At the RPBE ΔSCF on r2SCAN+rVV10 geometries level, a C atom (in C6H14NSi; bonded to 3 H and C; one of 4 alike) of reacted SiH3(NiPr2) (split into C6H14NSi (on Ru) and 3 × H (on Ru)) on bare Ru(0001) surface (areal coverage of 0.99 per square nanometer) (remark: not checked against measurements; other products may be lower; the hole is probably overscreened in this small cell; a charge-transfer final state, so the main line may lie higher) shows a C 1s binding energy shift with respect to C bound to 3 H and another C in gaseous SiH₃(NiPr₂) (adsorbate-free surface's work function added) of -0.73 eV.

According to HSE06 on r2SCAN geometries, a Ga atom (bonded to 5 O; 2.79 Å from the defect) at an O vacancy (charge +2; the missing O was bonded to 1 In, 1 Ga and 1 Zn; nearest metals Zn at 2.4 Å, Ga at 2.8 Å, In at 2.9 Å, Ga at 3.1 Å and Ga at 3.2 Å) in amorphous In-Ga-Zn oxide (In:Ga:Zn = 1:2:1) (remark: such values missed their lab check; a learned potential made the glass) has a C_Q(⁷¹Ga) of 28.4 MHz.

According to LAK on r2SCAN geometries, an O atom (bonded to 1 In and 2 Ga; to 2 In and 1 Ga without the defect; 3.59 Å from the defect) at interstitial H (charge -1; as a hydroxyl; nearest metals Ga at 2.5 Å, Ga at 2.6 Å, Ga at 2.8 Å, Ga at 3.0 Å and Ga at 3.2 Å) in amorphous In-Ga-O with In:Ga = 1:5 (remark: such values missed their lab check; a learned potential made the glass; metals trap two of the electrons, and in HSE06 such forms are almost never as stable as charge +1; includes a lasting rearrangement of the glass) has a C_Q (e²qQ/h) of ¹⁷O of 5.44 MHz.

According to HSE06 ΔSCF on r2SCAN geometries, the tantalum-tin pair (TaHf–SnHf) in monoclinic HfO₂ (space group P2₁/c) (charge +1, atom: O with 1 Sn at 2.07 Å, 1 Ta at 2.07 Å and 1 Hf at 2.10 Å, 2.1 Å from the defect) (remark: such values missed their lab check) has an O 1s BE shift referenced to the same crystallographic site in the pristine host of 0.55 eV and an O 1s binding energy minus its site-averaged value in the defect-free lattice of 0.29 eV.

At the HSE level, the phosphorus-hafnium pair (PSi–HfSi) in low quartz (SiO₂) (charge 0, spin 1/2, about C1 symmetry, nucleus: Si with 4 O at 1.60 to 1.63 Å, 3.14 Å from the atom with the most spin) (remark: this charge is never the stable one) shows an atomic spin population (Voronoi partitioning) of 0.009 electrons, a s-orbital spin population in the atom's PAW sphere of 0.001 electrons, a Np↑ − Np↓ in the atom's PAW sphere of 0.003 electrons and a d-projected spin magnetization within the atom's PAW sphere of 0.003 electrons.

At the r²SCAN level, an O atom (bonded to 3 In and 1 Zn; to 2 In and 1 Zn without the defect; 2.74 Å from the defect) at interstitial H (charge +1; as a hydroxyl; nearest metals Zn at 2.5 Å, In at 2.5 Å, In at 2.8 Å, In at 2.9 Å and Ga at 2.9 Å) in a-InGaZnO (In:Ga:Zn = 3:1:2) (remark: not checked against measurements; a learned potential made the glass; without the cell's charged background, about 0.2 eV higher per unit of positive charge; with the core hole its sign may differ) shows an initial-state O 1s core-level binding energy shift relative to the O average in the defect-free film of 0.12 eV and an initial-state chemical shift of the O 1s XPS binding energy from the same atom's defect-free value of 0.07 eV.

According to rev-vdW-DF2, a single Ir adatom on monolayer h-BN under 1.5% of biaxial tension (remark: the same calculation in r2SCAN+rVV10 missed its lab check on metal adatoms; functionals disagree on its spin) has an E_ads (vs. isolated atom, negative = bound) of -1.415 eV.

According to LAK on r2SCAN geometries, a Zn atom (bonded to 4 O; 2.59 Å from the defect) at interstitial H (charge +1; as a hydroxyl; nearest metals Zn at 2.4 Å, Ga at 2.5 Å, Zn at 2.6 Å, Zn at 2.6 Å and Zn at 2.8 Å) in amorphous Ga-Zn-O with Ga:Zn = 1:5 (remark: such values missed their lab check; a learned potential made the glass; includes a lasting rearrangement of the glass) has a ⁶⁷Zn C_Q of -18.9 MHz.

At the HSE level, O-site C with added F close to the a-HfO₂/a-InGaZnO₄ interface (at a depth of 0.9 Å in amorphous InGaZnO₄ from interface 1) (remark: one site in one model; includes a wider rearrangement of the stack; its depth differs with its charge; an unsure charge correction; not checked against measurements) shows a binding energy versus interstitial F 5.0 Å into amorphous InGaZnO₄, positive if bound, p-type limit with EF at the a-InGaZnO₄ VBM of 2.64 eV and a binding energy (positive if bound) relative to interstitial F 5.0 Å into the amorphous InGaZnO₄, Fermi level at mid-gap of amorphous InGaZnO₄ of 2.64 eV.

According to r2SCAN+rVV10, non-polar orthorhombic (Pbcn) HfO2 with uncompensated vacancies on 3.12% of the O sites (clamped to the polar phase's (111) plane at +2% biaxial strain, in its own lowest orientation, Hf32O62 cell) has a Bader charge of Hf (average) of 2.66 e and a Bader charge of O (average) of -1.37 e.

At the RPBE at r2SCAN's lattice level, the silicon-carbon pair (SiHf–CO) in ZrHfO₄ (space group Pc) (polar orthorhombic phase, Hf and Zr in alternate (001) planes, charge +2, at a 4-fold site of O, C1 symmetry, local vibrational mode: the 3rd highest of 3, shared by the defect's Si and C) (remark: its lab check passed, but had no case like this; may lie within the host's longitudinal optical band) shows a harm. freq. of 810 cm-1.

At the r²SCAN level, Al₃Zr (space group I4/mmm) (D0₂₃, sheared on (010) toward [100] under pure shear stress, all other stresses relaxed) shows a bond distance r_Zr–Al (bond with the largest elongation, shear strain 0%) of 2.830 Å, a bond distance r_Zr–Al (bond with the largest elongation, shear strain 1.4%) of 2.851 Å, a bond distance r_Zr–Al (bond with the largest elongation, shear strain 3.5%) of 2.883 Å, a bond distance r_Zr–Al (bond with the largest elongation, shear strain 7%) of 2.941 Å, a bond distance r_Zr–Al (bond with the largest elongation, shear strain 10.5%) of 3.004 Å and a bond distance r_Zr–Al (bond with the largest elongation, shear strain 14%) of 3.073 Å.

At the r²SCAN level, an O atom (bonded to 2 Ga and 1 Zn at 1.81 to 1.96 Å) in a-InGaZnO (In:Ga:Zn = 1:4:1) (pristine, quenched model 3) (remark: such values missed their lab check; a learned potential made the glass) shows a C_Q (e²qQ/h) of ¹⁷O of 4.96 MHz and a quadrupolar asymmetry parameter ηQ of 0.37.

According to HSE, Al on Zr's site next to Ge on Zr's site in monoclinic ZrO2 (space group P21/c) (charge 0, spin 1/2, about C1 symmetry, nucleus: Zr with 7 O at 2.03 to 2.29 Å, 2.21 Å from the atom with the most spin) (remark: a lower, rearranged state exists; the isotropic part is numerically unsure by about 3 MHz; the isotropic part lacks core polarization) has a ⁹¹Zr principal hyperfine coupling constant of smallest magnitude of 2.25 MHz, an intermediate-magnitude principal value of the ⁹¹Zr hyperfine tensor of 4.72 MHz and an A(⁹¹Zr) principal value (largest in magnitude) of 5.40 MHz.

According to HSE06 (partly with r2SCAN force constants) + T-matrix, substitutional lead on the silicon site (PbSi) in 4H-SiC (4H phase, neutral defect on the Si h site) (remark: not checked against measurements; from a small supercell, whose images affect the defect strongly) has a frequency of the lowest phonon-scattering resonance, sharp or broad, determined from scattering phase shifts of 3.4 THz.

At the HISS level, an extra hydrogen atom in an interstitial position near the boundary between SiO₂ (amorphous) and MoS₂ (monolayer) (0.4 Å into the monolayer MoS2 from interface 1, bonded to 1 O at charge +1, bonded to 1 H at charge -1, Fermi level at the VBM of monolayer MoS2, against H2 molecules) (remark: one site in one model; includes a wider rearrangement of the stack; its depth differs with its charge; not checked against measurements) shows a formation energy of the defect with charge q = +1 of -0.26 eV.